Simulation summary

r²SCAN run on ScNiZnAl (Imm2) finished: volume = 14.6 Å³ per atom
BLYP+D3(BJ) run on hexagonal LaFI2 (P6_3/mmc), ultrathin sheet, 1-layer slab finished: formation energy = -2.83 eV per atom
GGA-PBEsol run on In7P3As4 (R3), Te substituting for As (site 2 of 2), 1 in 8 (remark: doubtful) finished: substitution energy = 0.14 eV
HSE06 run on tetragonal Mg2LaZn4 (I4/mmm), (100) surface, 3.5 Å slab finished: density of states within about 0.2 eV of the Fermi level = 0.687 states/eV per atom
HISS run on rhombohedral LaY2Fe9 (R-3m), neutral Y monovacancy, cell size N_atoms = 36 finished: density of states within about 0.4 eV of the Fermi level = 0.430 states/eV per atom, spin polarisation near the Fermi level = -35.09 %, net spin moment of the cell = 63.71 μB, largest spin moment on one atom = 2.936 μB
rMS-RPBEl run on Ti3VC3 (Cmcm), neutral Ti interstitial, 28-atom cell (remark: doubtful: the average over energy may be far from the value at the Fermi level itself, and can even change the other way) finished: density of states within about 0.4 eV of the Fermi level = 0.437 states/eV per atom
r²SCAN+SOC run on monoclinic K2YBiS4 (P2/m), Bi-site Pb, substitution level 1/4 finished: calculated widest gap near the Fermi level = 1.698 eV, calculated gap between filled and empty levels = 0.000 eV
GGA-PBEsol run on BiAsTe3 (P21/m) finished: lowest optical phonon at the zone centre (negative if imaginary) = 27.67 cm⁻¹
r²SCAN+D4 run on monoclinic CdZn2O3 (Pm) finished: calculated widest gap near the Fermi level = 0.577 eV, calculated gap between filled and empty levels = 0.577 eV
r²SCAN+rVV10 run on monoclinic ordered MnClBr0.5I0.5 (Cm), neutral I monovacancy, 24-atom supercell, referenced to the pure elements finished: formation energy = 3.27 eV
r²SCAN run on cubic Ta3Ru (Fm-3m), (110) surface, 6.8 Å slab finished: density of states within about 0.2 eV of the Fermi level = 0.985 states/eV per atom
GGA-PBEsol run on ScRhPtIn, (100) film, about 11 Å thick, with Ga for the outermost In finished: mean distance to the nearest neighbour = 2.643 Å, height between the outermost atoms = 8.632 Å, distance from a replaced site to the nearest atom of the rest of the film = 2.597 Å
r²SCAN+D3(BJ)-ATM run on orthorhombic HfTi2GeO8 (Immm), (001) surface, 9.8 Å slab finished: ionization energy = 7.33 eV
GGA-PBEsol run on monoclinic BaMgN4 (C2) finished: density of states within about 0.4 eV of the Fermi level = 0.522 states/eV per atom
r²SCAN+rVV10 run on tetragonal TiIrPt2 (P4/mmm), Pt-site Ni, substitution level 1/16 finished: substitution energy = 0.53 eV
SevenNet-0 (machine-learned potential) run on orthorhombic In2BiSbO8 (Immm) finished: volume = 13.5 Å³ per atom